Task: estimate the B3LYP-D4/C-PCM result for the second transition state in the aqueous cleavage of the Si-H bond of Si-H at a corner of a ten-atom cage cut from silicon and capped with H, as on a (111) face (a cluster model of silicon) by HF2⁻ (3 further explicit waters, etchant at 1 mol/L, associative path; at this point: Si-H breaks and H transfer).
Answer: Si-H distance (bond to the leaving group) 1.824 Å and magnitude of the imaginary frequency 441 cm-1

Task: estimate the r2SCAN meta-GGA result for hydrogen interstitial defect in amorphous In-Ga-Zn oxide of metal composition In:Ga:Zn = 4:1:1 (structure 7, 174 atoms per cell, EF = EC, μ = ½E(H₂)) (remark: a learned potential made the glass; not checked against measurements; corrected for the glass's own relaxation).
Answer: formation energy at the most stable site (charge +1) -1.37 eV

Task: estimate the HSE06 (partly with r2SCAN force constants) + T-matrix and Boltzmann transport result for a substitutional Na atom in diamond (carbon) (charge q = 0, 2S = 3, n_def = 1×10²⁰ cm⁻³) (remark: the same calculation in r2SCAN missed its lab check; leaves out scattering by the defect's spin or reorientation; from a small supercell, whose images affect the defect strongly; rough, as an atom is too loosely held to be harmonic).
Answer: mean phonon-defect scattering rate (4 THz) 580 ns⁻¹, mean phonon-defect scattering rate (6 THz) 9.5 ns⁻¹, mean phonon-defect scattering rate (8 THz) 14 ns⁻¹, mean phonon-defect scattering rate (12 THz) 50 ns⁻¹, mean phonon-defect scattering rate (16 THz) 130 ns⁻¹ and mean phonon-defect scattering rate (24 THz) 120 ns⁻¹

Task: estimate the LC-ωPBE-D3(BJ)/SMD//B3LYP-D4 with no outer waters result for the substitution of Br⁻ for H₂O in [Cu(H₂O)₄]⁺ to form [CuBr(H₂O)₃] in aqueous solution (remark: the same calculation in ωB97M-V/SMD missed its lab check; the method's mean absolute error on like measurements is 8.8 log units).
Answer: log10 of the binding constant at 25 °C 10.5